Calculated properties

When a (10-11)-oriented surface of BaPtSb [P-6m2, #187] (top layer Pt, then Ba) is calculated with r2SCAN+rVV10, the electron work function is 3.47 eV.
When a (001)-oriented surface of LaNi4Rh [Cmmm, #65] (top layer LaNi2, then Ni2Rh) is calculated with r²SCAN, the electron work function is 3.63 eV.